PBE0-1/3 predicts that Zr2Si2SeS in P4mm (remark: doubtful: it includes the strain energy of another functional's geometry) has an energy of mixing from ZrSiS and ZrSiSe in the P4/nmm structure of 10.70 meV/atom.
DFT-HSE06 gives Zr4Si4Se3S in I4mm, tetragonal (remark: doubtful: it includes the strain energy of another functional's geometry) an energy of mixing from ZrSiS and ZrSiSe in the P4/nmm structure of 8.626 meV/atom.